First-principles data

Fe2C in Pnnm
functional: DFT-PBE
bulk modulus K: 226 GPa

AlNi₄Mn₂Ge in #166
functional: DFT (r2SCAN)
largest atomic magnetic moment: 3.65 μ_B
saturation magnetic polarisation Js: 1.10 T
magnitude of the spin polarization at the Fermi level: 38 %
FM stabilisation energy against the most favourable competing order: 45 meV per magnetic atom

CoIr4Al5 in R-3m
functional: DFT (r2SCAN)
density ρ: 12.16 g/cm3
energy above the lowest-energy combination of other phases: -4 meV/atom
cohesive energy Ec: 6.07 eV atom⁻¹
DOS(EF): 0.29 per eV per atom

Pd3As in I-4
functional: DFT-PBE
formation energy per atom: -0.36 eV atom⁻¹